Calculated properties

With DFT-LDA, we obtain for θ-Al2Cu (I4/mcm, no. 140) a density of states N(E) averaged over approximately E_F ± 0.2 eV of 0.339 states/eV per atom.

Calculations on Mg4Co (C2/c, no. 15) with PBEsol+DMFT yield a largest long-lived d-shell local moment in the paramagnetic state of 0.582 Bohr magnetons, a largest instantaneous d-shell magnetic moment of 1.364 Bohr magnetons and a quasiparticle mass renormalisation of 1.976.

With HSE06 hybrid DFT, we obtain for a (10-11)-oriented film of Au4InGa2 (about 11 Å thick (on the ordered crystal's own axes), with Sn for the outermost Ga) a workfunction of 4.5 eV.

With DFT-LDA, we obtain for the (110) surface of Pt3Sn4 (C2/m, no. 12) (8.0 Å film) a density of states N(E) averaged over approximately E_F ± 0.2 eV of 0.527 states/eV per atom.

With r2SCAN meta-GGA, we obtain for an In substitutional on Al in Ca2AlGeP (P-1, no. 2) (1 in 6) a ΔE_sub of 0.5 eV.

With DFT-LDA, we obtain for Pt substituting for Zn in ilmenite-type ZnGeO3 (R-3) (1 in 8) a total spin magnetic moment of the cell of 2 Bohr magnetons and a largest single-site spin moment (m_max) of 1.265 Bohr magnetons.

With r²SCAN+rVV10, we obtain for a neutral vacant Au site in Co2AuSe4 (I41/amd, no. 141) (28-atom cell) a density of states N(E) averaged over approximately E_F ± 0.4 eV of 0.467 states/eV per atom.

With r2SCAN meta-GGA, we obtain for a W substitutional on Mo (8-fold site) in V4Mo3Co (P4/mmm, no. 123) (1 in 12) a ΔE_sub of 0.1 eV.

With WC, we obtain for a Sn substitutional on In (next to 4 Ag and 6 Au) in Au3Ag2In3 (C2/m, no. 12) (1 in 9) a density of states N(E) averaged over approximately E_F ± 0.4 eV of 0.299 states/eV per atom.

Calculations on Y2Sc2BiTe3 (Cmmm, no. 65) with LAK yield a density of states N(E) averaged over approximately E_F ± 0.4 eV of 0.634 states/eV per atom.

With r2SCAN meta-GGA, we obtain for the (10-10) surface of TiNbGe (P-62m, no. 189) (5.9 Å film) a density of states N(E) averaged over approximately E_F ± 0.2 eV of 1.163 states/eV per atom.

Calculations on a (100)-oriented film of Cr4Ru (about 10 Å thick ({210} on the underlying cubic axes), with Mn for the outermost Cr) with DFT (PBEsol) (remark: doubtful) yield a mean nearest-neighbour (NN) spacing of 2.409 Å, a separation of the outermost nuclei along the surface normal of 8.707 Å and a first-neighbor distance from a substitutional site to the film's host atoms of 2.399 Å.

Calculations on the (100) surface of HfNb2VC4 (I4/mmm) (4.4 Å film) with r²SCAN+SOC yield a density of states N(E) averaged over approximately E_F ± 0.2 eV of 0.405 states/eV per atom.

Calculations on a neutral vacant Sc site in ScHfMo4 (F-43m, no. 216) (24-atom cell) with HSE06 hybrid DFT yield a density of states N(E) averaged over approximately E_F ± 0.4 eV of 0.775 states/eV per atom.

With r2SCAN meta-GGA, we obtain for neutral Ti on the W site in TiTaWMo (F-43m, no. 216) (32-atom cell, from the pure elements) an E_f of 0.0 eV.

With DFT (PBEsol), we obtain for barium cobalt tantalate (P-3m1, no. 164) a density of states N(E) averaged over approximately E_F ± 0.4 eV of 0.231 states/eV per atom, a spin polarization around the Fermi energy of -99.14 % and a largest single-site spin moment (m_max) of 2.576 Bohr magnetons.

Calculations on the (110) surface of Y2CuGa (P4/mmm, no. 123) (4.9 Å film) with MACE-MPA-0 (machine-learned potential) yield a surface energy of 0.9 J/m2.

With DFT-LDA, we obtain for a neutral vacant H site in RbGaBiH (P3m1, no. 156) (36-atom cell, from the pure elements) (remark: doubtful: it includes the strain energy of another functional's geometry) an E_f of 0.8 eV.

Calculations on a neutral vacant Bi site (site 2 of 3) in Cs4TlBi3 (Pmm2, no. 25) (32-atom cell) with N12 yield a density of states N(E) averaged over approximately E_F ± 0.4 eV of 0.536 states/eV per atom.

Calculations on a Si substitutional on Al in TiRhCuAl (F-43m, no. 216) (1 in 8) with r2SCAN meta-GGA yield a unit cell dimension a of 6.036 Å, a mean dopant-site bond length (CN = 8) of 2.584 Å and a relative change in mean atomic volume of -0.521 %.

With HSE06 hybrid DFT, we obtain for Fe substituting for V in corundum-type V2O3 (R-3c) (1 in 16) (remark: doubtful: it includes the strain energy of another functional's geometry) a ΔE_sub of 3.3 eV.

With r2SCAN meta-GGA, we obtain for Ca4ZnAl (P4/mmm, no. 123) a density of states N(E) averaged over approximately E_F ± 0.2 eV of 0.696 states/eV per atom.

Calculations on Y8ZnAl2 (C2/m, no. 12) with SevenNet-l3i5 (machine-learned potential) (remark: doubtful: it relaxed to a cell whose proportions differ from the given one's by over 8%) yield a volume per atom of 27 Å³ per atom.

Calculations on the (100) surface of BaPdO3 (C2/m, no. 12) (9.7 Å film) with r²SCAN+rVV10 yield a conduction band minimum below the vacuum level of 2.2 eV.